Computed values

## GaAlN2 (space group R-3m), +2.4% uniaxial strain along [11-20]
DFT-r2SCAN results
remark: without LO-TO splitting
maximum zone-center phonon frequency (no LO-TO splitting): 706 cm^-1